Simulation summary

According to ωB97M-V/SMD//B3LYP-D4, the second transition state of Si-O bond breaking during aqueous etching of SiO2 with HCl (modeled by the SiF3-OSiH3 cluster) (3 further explicit waters, etchant at 1 mol/L, its parts already together, associative path; at this point: H transfer) has a Wiberg index of the scissile Si–O bond to the leaving group of 0.61, an IAO-derived charge of the silicon center of 2.04 e and an IAO charge q(O) of the leaving atom of -0.99 e.